DFT results

When Zr₄Te₃S (Pm) is calculated with r²SCAN (remark: doubtful: the cell and its end members may not have kept one structure), the energy of mixing ΔE_mix (reference states: ZrTe and ZrS, both in space group Pnma) is 70.75 meV atom⁻¹.